Computed values

crystal; space group; functional; result
rutile stannic oxide; P42/mnm; DFT-r2SCAN; upper edge of the phonon spectrum (120-site supercell, LO-TO splitting neglected) 774 cm⁻¹
zincblende zinc(II) sulfide; -; DFT-r2SCAN; upper edge of the phonon spectrum (216-site supercell, LO-TO splitting neglected) 352 cm⁻¹
BN; F-43m; DFT-r2SCAN; upper edge of the phonon spectrum (216-site supercell, LO-TO splitting neglected) 1312 cm⁻¹
dicopper oxide (Cu2O); Pn-3m; DFT-r2SCAN; upper edge of the phonon spectrum (120-site supercell, LO-TO splitting neglected) 648 cm⁻¹